DFT results

ScGaCl6 (space group C2); TM; median photon energy of the optical transitions 8.555 eV
InAl2As3 (space group Cm), Cm atomic arrangement; HSE06 hybrid DFT; median photon energy of the optical transitions 5.011 eV; energy relative to the Cc ordering 10.05 meV atom⁻¹
silver tetrachloroaurate (space group C2/m), lattice parameters set to AgAuBr4 values; rev-vdW-DF2; median photon energy of the optical transitions 4.637 eV
IrAsTe (space group Pca21), -2.25% uniaxial strain along [010], other dimensions held; r²SCANh; median photon energy of the optical transitions 4.503 eV
Ca3Ga2O6 (space group I4/mmm); GW (G₀W₀@PBE); median photon energy of the optical transitions 10.26 eV
MgMoO4 (space group P4/nbm); DFT (PBEsol); median photon energy of the optical transitions 6.247 eV
SrCuSeF (space group P4/nmm), -1.5% isotropic strain within the (001) plane; r2SCAN meta-GGA; median photon energy of the optical transitions 6.182 eV; strain energy 3.009 meV atom⁻¹; average in-plane stress (σxx + σyy)/2 (tensile > 0) -1.684 GPa
bismuth orthophosphate (space group I4_1/amd); r2SCAN meta-GGA; median photon energy of the optical transitions 8.502 eV
c-elemental silicon; DFT (PBEsol); median photon energy of the optical transitions 3.699 eV; energy per atom referenced to the P43212 structure -124.2 meV atom⁻¹
Ca2As2O7 (space group P-1); DFT (PBEsol); median photon energy of the optical transitions 9.331 eV
InWN3 (space group Pmc2_1), lattice parameters set to YWN3 values; r2SCAN meta-GGA; median photon energy of the optical transitions 4.333 eV
PbLaBiZrO6 (space group R3); mBJ; median photon energy of the optical transitions 7.346 eV
Y5AgSe8 (space group I-4), +3.38% shear strain between [001] and [100]; r2SCAN meta-GGA; median photon energy of the optical transitions 4.668 eV; strain energy 2.177 meV atom⁻¹; shear stress σs 0.857 GPa
Ag3P11 (space group Cm), +2% isotropic strain within the (100) plane; r2SCAN meta-GGA; median photon energy of the optical transitions 4.198 eV; strain energy 5.781 meV atom⁻¹; average in-plane stress (σxx + σyy)/2 (tensile > 0) 2.247 GPa
Cu2CdSiTe4 (space group Aem2); B3PW91; median photon energy of the optical transitions 4.870 eV
K2NiF4-type dibarium stannate; r2SCAN meta-GGA; median photon energy of the optical transitions 9.010 eV
Zn2Hg2SSe2Te (space group Amm2), lattice parameters set to Zn2Cd2SSe2Te values; B1WC (remark: doubtful: the run may have ended in a false, metastable or unconverged electronic or spin state); median photon energy of the optical transitions 3.844 eV
Rb2KNb3O9 (space group P3m1), under an applied pressure of 12 GPa; mBJ; median photon energy of the optical transitions 7.157 eV
strontium tin oxide (space group Imma), +1% isotropic strain within the (100) plane; DFT (PBEsol); median photon energy of the optical transitions 8.095 eV; strain energy 2.341 meV atom⁻¹; average in-plane stress (σxx + σyy)/2 (tensile > 0) 3.028 GPa
CsCaSbCl6 (space group P312), (0001)-plane biaxial strain: +1%, cell clamped out of plane; MGGAC; median photon energy of the optical transitions 8.842 eV
CaZrNb2O8 (space group I-4m2), strained +4.5% in shear between [110] and [001]; DFT (PBEsol); median photon energy of the optical transitions 7.432 eV; strain energy 2.202 meV atom⁻¹; shear stress σs 1.155 GPa
AlSCl (space group R3m), +0.8% uniaxial strain along [11-20]; HSE06+BSE; median photon energy of the optical transitions 7.715 eV
SrBiO3 (space group C2/m); TASK; median photon energy of the optical transitions 4.243 eV
NaYSSe (space group R3m), strained +4.5% in shear between [0001] and [1-100]; r2SCAN meta-GGA; median photon energy of the optical transitions 6.250 eV; strain energy 4.111 meV atom⁻¹; shear stress σs 1.258 GPa